Ni₃AgCu₂Al₈ (Pm) by hybrid DFT (HSE06) => cell volume per atom 13.8 A^3/atom
IrRhP₄ (Pc) by hybrid DFT (HSE06) => energy at which optical absorption first reaches 10 per micrometre 2.136 eV, R(589 nm) 40.06 %, RI at 589 nm 4.403, 589 nm extinction coefficient 0.437, RI at 193 nm 2.269, 193 nm extinction coefficient 2.579